First-principles data

amorphous SiO₂ (densified), one HF molecule, bottleneck geometry for a single cell: centre to nearest atom of the empty glass 1.87 Å, ring composition 10 Si and 10 O, shortest guest–glass separation H···O 1.58 Å
functional: transition-state theory on r2SCAN+rVV10
remark: not checked against measurements; the glass is a bond-switching model; uncertain by an order of magnitude or more; a real film may be far more permeable
decadic logarithm of the gas permeability coefficient in mol·m⁻¹·s⁻¹·Pa⁻¹ for that cell at infinite dilution and 200 °C: -23.2
decadic logarithm of the gas permeability coefficient in mol·m⁻¹·s⁻¹·Pa⁻¹ for that cell at infinite dilution and 400 °C: -20.8
decadic logarithm of the gas permeability coefficient in mol·m⁻¹·s⁻¹·Pa⁻¹ for that cell at infinite dilution and 900 °C: -18.3